[PBEsol] Ga3AlSb4 (Amm2), neutral Sb vacancy (next to 2 Al and 2 Ga), 32-atom cell, from the pure elements: formation energy = 2.98 eV
[r2SCAN] YPtAu2 (No. 119), neutral antisite Pt on the Y sublattice (Pt_Y), 36-atom cell, μi = μi(pure element): formation energy = 3.37 eV
[HSE06] MgAl2Te4 (No. 40): volume = 32.8 Å³/atom
[rev-vdW-DF2] (11-20) ordered ZnS0.25Se0.5Te0.25 surface (No. 160), slab thickness = 6.0 Å: electron affinity = 3.93 eV
[PBEsol] Ba5CrN5 (No. 12), As-for-N substitution (As_N) (site 1 of 3), site fraction 1/20: substitution energy = -0.06 eV
[PBEsol+DMFT] Co3Pd4Ni (No. 187), Ag-for-Pd substitution (Ag_Pd) (site 2 of 2), 6.25% Ag-doped: largest lasting moment of a d shell in the paramagnet = 1.792 μB, largest instantaneous moment of a d shell = 1.970 μB
[MACE-MPA-0 (machine-learned potential)] Rb2K2CdP2 (No. 166): lowest optical phonon at the zone centre (negative if imaginary) = 37.10 cm⁻¹
[PET-MAD-S 1.6 (machine-learned potential)] MgLaAu4Zn2 (No. 166): lowest optical phonon at the zone centre (negative if imaginary) = 46.40 cm⁻¹